the aqueous oxidation of the Si-H bond of Si(SiH3)3-H (a cluster model of silicon) by HOCl, 3 further explicit waters, etchant at 1 mol/L, one-step oxidation by DLPNO-CCSD(T)/CBS//B3LYP-D4 plus ωB97M-V/SMD solvation (remark: this method missed its lab check) → Gibbs energy change ΔG for forming the prereaction complex from the separated reactants at 25 °C 32.6 kJ mol⁻¹, Gibbs energy of the transition state relative to the separated reactants (Si-O forms, H-O forms, Si-H breaks, O-Cl breaks and 2 H transfers, 25 °C) 126.6 kJ/mol, ΔG of the product complex vs. separated reactants (25 °C) -309.5 kJ mol⁻¹
amorphous InGaZnO_x (In/Ga/Zn molar ratio 2/3/1), In atom (neighbours O at 2.06, 2.09, 2.10, 2.32 and 2.41 Å; nearest metal Ga at 3.03 Å; 2.15 Å from the defect) at an O vacancy (charge +1; the missing O was bonded to 3 In; nearest metals In at 2.0 Å, In at 2.1 Å, In at 2.5 Å, Zn at 3.4 Å and Ga at 3.5 Å) by HSE06 on r²SCAN geometries (remark: a learned potential made the glass; this form is never the stable one in HSE06) → integrated s spin density within the atom's PAW sphere 0.034 electrons, p-projected spin density integrated over the atomic PAW sphere 0.024 electrons, spin-up minus spin-down d occupation in the atom's PAW sphere 0.011 electrons
gas-phase reaction GaH2(nPr) → GaH + C3H8 by ωB97M-V//PBE0-D3(BJ) (remark: not checked against measurements) → one-step activation enthalpy at 298 K 236.7 kJ mol⁻¹, G_TS − G_reactants at 298 K and 1 bar, single step 240 kJ mol⁻¹, G_TS − G_reactants at 500 K and 1 bar, single step 242 kJ mol⁻¹, G_TS − G_reactants at 700 K and 1 bar, single step 243 kJ mol⁻¹
diamond cubic silicon (Fd-3m), C_i–Sn_Si complex, lowest formation energy configuration for each q by HSE06 hybrid DFT (remark: a charge isn't stable at this strain) → ΔE_f at -2% biaxial strain in the (001) plane, lowest-energy defect orientation, q = -1, E_F = E_VBM -223 meV, ΔE_f at +2% biaxial strain in the (001) plane, lowest-energy defect orientation, q = -1, E_F = E_VBM -654 meV